Computed values

| Formula | Case | Functional | Remark | Change in the cell's outward dipole with the products adsorbed, from the surface before the step [e Å] |
|---|---|---|---|---|
| adsorbate-free α-quartz SiO2(0001) slab capped by siloxane linkages | reaction Ta(NMe2)5 → Ta(NMe2)4* + NMe2* (dissociative adsorption), 1.44 nm² cell | r2SCAN+rVV10 | another bond may react more easily; may be largely strain | 0.71 |